First-principles data

B2GP-PLYP-D3(BJ)//ωB97X-D3(BJ) predicts that the gas-phase dissociative electron attachment e⁻ + AlMe(SH) → Al(SH)⁻ + CH3 (remark: not checked against measurements) has a thermochemical threshold E_th(0 K) of 1.43 eV.
PBE0-D3(BJ)//ωB97X-D3(BJ) predicts that the gas-phase dissociative electron attachment e⁻ + Ru(allyl)I → RuI⁻ + allyl (remark: not checked against measurements) has a thermochemical threshold E_th(0 K) of 1.57 eV.
ωB97M-V//ωB97X-D3(BJ) predicts that the gas-phase dissociative electron attachment e⁻ + ZnH(OtBu) → ZnH⁻ + OtBu (remark: not checked against measurements) has a thermochemical threshold E_th(0 K) of 2.98 eV.
ωB97M-V//ωB97X-D3(BJ) predicts that the gas-phase dissociative ionization e⁻ + MoCl5(NHtBu) → MoCl4(NHtBu)⁺ + Cl + 2 e⁻ (remark: not checked against measurements; the neutral has a lower form) has a thermochemical threshold E_th(0 K) of 9.59 eV.
ωB97M-V//ωB97X-D3(BJ) predicts that the gas-phase dissociative ionization e⁻ + TiF2(NH3) → TiF(NH3) + F⁺ + 2 e⁻ (remark: not checked against measurements; a ground state's spin is unsure) has a thermochemical threshold E_th(0 K) of 24.16 eV.
ωB97M-V//ωB97X-D3(BJ) predicts that the gas-phase dissociative electron attachment e⁻ + GeMe3(NSi2H6) → GeMe2(NSi2H6)⁻ + CH3 (remark: not checked against measurements) has a thermochemical threshold E_th(0 K) of 1.47 eV.
r²SCAN-D4//ωB97X-D3(BJ) predicts that the gas-phase dissociative ionization e⁻ + ZrCl(NH2)3 → Zr(NH2)3⁺ + Cl + 2 e⁻ (remark: not checked against measurements) has a thermochemical threshold E_th(0 K) of 10.95 eV.
r²SCAN-D4//ωB97X-D3(BJ) predicts that electron-induced dipolar dissociation of gaseous (MgBr2)2 to MgBr2⁺ + MgBr2⁻ (remark: not checked against measurements) has a thermochemical threshold E_th(0 K) of 10.58 eV.